Calculated properties

crystal, symmetry, case, theory, remark, result
CoC4N2H8O4, C2/m, "nanosheet, 1 layer", r²SCAN+rVV10, -, E_vac − E_CBM 3.37 eV
La2Rh3Ni, R-3m, "Co substituting for Rh, 1 in 12", optB88-vdW, -, D(E) averaged from about 0.4 eV below to about 0.4 eV above E_F 0.710 states/eV per atom
YPtNi, P-62m, -, r²SCAN+rVV10, doubtful: it includes the strain energy of another functional's geometry, ΔE_f -0.81 eV/atom
CaMg5Ga2, Immm, "(010) surface, 12.6 Å film", BEEF-vdW, doubtful, D(E) averaged from about 0.2 eV below to about 0.2 eV above E_F 0.430 states/eV per atom
GeSi3, Pmm2, "neutral vacant Si site (next to 1 Ge and 3 Si), 32-atom cell, Ge-rich", PET-OMat-S (machine-learned potential), -, defect formation energy 3.41 eV
Co2Ti3Ge4, C2/m, -, r2SCAN, -, ΔE_f -0.43 eV/atom
MgNi2Si2, I4/mmm, -, r2SCAN, -, D(E) averaged from about 0.2 eV below to about 0.2 eV above E_F 0.485 states/eV per atom
La2Co2BC3, P1, -, r2SCAN, -, atomic volume 13.8 Å3/atom
Cs3La3TeS5, Cm, -, HSE06, -, ΔE_f -1.99 eV/atom
Ni5In, Cmmm, "(100) surface, 3.6 Å film", PET-OMat-S (machine-learned potential), -, specific surface energy 1.75 J m-2
MgHfNiCu, F-43m, -, PBEsol, -, atomic volume 14.9 Å3/atom
W2MoGe3Si3, Cm, "neutral Ge vacancy (next to 2 Ge, 2 Mo, 3 Si and 3 W), 27-atom cell, from the pure elements", PBEsol, -, defect formation energy 2.08 eV